Computed values

- 4H-SiC [P63mc], B on C's site next to P on Si's site: hybrid DFT (HSE06) (remark: shallow levels aren't counted) highest thermodynamically stable charge state 1 e, lowest stable q 0 e
- cubic yttrium oxide [Ia-3, #206], calcium–vacancy complex (Ca_Y–V_Y): hybrid DFT (HSE06) (remark: Ca_Y–v_Y(+2) can rearrange into a lower defect; the host may rearrange around Ca_Y–v_Y(+2); shallow levels aren't counted) highest thermodynamically stable charge state 2 e
- sinoite (disilicon dinitride oxide), boron–vacancy complex (B_Si–V_O): hybrid DFT (HSE06) (remark: shallow levels aren't counted) highest thermodynamically stable charge state 1 e, lowest stable q -1 e
- 2H-tungsten disulfide [P63/mmc, #194], chlorine–rhenium complex (Cl_S–Re_W): hybrid DFT (HSE06) (remark: shallow levels aren't counted) highest thermodynamically stable charge state 1 e, lowest stable q 0 e
- corundum (alumina), calcium–vacancy complex (Ca_Al–V_O): hybrid DFT (HSE06) (remark: shallow levels aren't counted) highest thermodynamically stable charge state 2 e, lowest stable q -1 e
- beta-silicon nitride, aluminum–boron complex (Al_Si–B_Si): hybrid DFT (HSE06) (remark: the host may rearrange around Al_Si–B_Si(+1); shallow levels aren't counted) highest thermodynamically stable charge state 1 e
- alpha-quartz silica, fluorine–vacancy complex (F_O–V_O): hybrid DFT (HSE06) (remark: F_O–v_O(+3) may not be converged; shallow levels aren't counted) highest thermodynamically stable charge state 3 e
- diamond cubic silicon [Fd-3m, #227], carbon–carbon complex (C_Si–C_i): hybrid DFT (HSE06) (remark: shallow levels aren't counted) highest thermodynamically stable charge state 0 e, lowest stable q -1 e
- zircon-type hafnium silicate, lanthanum–yttrium complex (La_Hf–Y_Hf): hybrid DFT (HSE06) (remark: a lower state of La_Hf–Y_Hf(+1) may be missing; shallow levels aren't counted) highest thermodynamically stable charge state 1 e
- InGaZnO4 (IGZO) [P2/m, #10], lithium–vacancy complex (Li_Zn–V_Ga), ordered alloy structure: hybrid DFT (HSE06) (remark: the host may rearrange around Li_Zn–v_Ga(+2); Li_Zn–v_Ga can rearrange into a lower defect; shallow levels aren't counted) highest thermodynamically stable charge state 2 e
- monoclinic zirconia, scandium–hydrogen complex (Sc_Zr–H_i): hybrid DFT (HSE06) (remark: shallow levels aren't counted) highest thermodynamically stable charge state 1 e, lowest stable q -2 e
- zircon-type ZrSiO4, nitrogen–phosphorus complex (N_O–P_Si): hybrid DFT (HSE06) (remark: N_O–P_Si(+6) may not be converged; shallow levels aren't counted) highest thermodynamically stable charge state 6 e
- monoclinic gallium oxide, calcium–germanium complex (Ca_Ga–Ge_Ga): hybrid DFT (HSE06) (remark: shallow levels aren't counted) highest thermodynamically stable charge state 1 e, lowest stable q 0 e
- argutite (germanium dioxide), aluminum–silicon complex (Al_Ge–Si_Ge): hybrid DFT (HSE06) (remark: shallow levels aren't counted) highest thermodynamically stable charge state 0 e, lowest stable q -1 e
- zinc-blende GaAs [F-43m], Mg on Ga's site next to interstitial H: hybrid DFT (HSE06) (remark: shallow levels aren't counted) highest thermodynamically stable charge state 0 e, lowest stable q -2 e